Calculated properties

HSE06 hybrid DFT predicts that ferroelectric LiTaO₃ (space group #161) has a ΔEf of -2.83 eV per atom. As measured, it has a formation enthalpy of -1419.2 kJ/mol, or -2.9418 eV/atom (hexagonal, 298 K).
HSE06 hybrid DFT predicts that rhombohedral Ru₃PtAl₄ (space group #166) (remark: doubtful: it includes the strain energy of another functional's geometry) has a ΔEf of -1.06 eV per atom.
DFT (PBEsol) gives trigonal Ga₃Al₅N₇As (space group #156) a ΔEf of -1.00 eV per atom.
PET-MAD-S 1.6+D3(BJ) (machine-learned potential) gives chalcopyrite CuGaS2 (space group I-42d) a ΔEf of -0.78 eV per atom.